Calculated properties

compound & symmetry & case & method & surface energy [J m-2] \\
\hline
Ga3O3(PO4) & R3m & (01-11) surface & r²SCAN & 1.47 \\
dicalcium hexaborate(1 0 -1) & P21/c & - & r²SCAN & 0.80 \\
CsCl-type LiHg & Pm-3m & (100) surface & r²SCAN & 0.64 \\
La4Bi3Te(0 0 1) & I4/mmm & - & GGA-PBEsol & 0.53 \\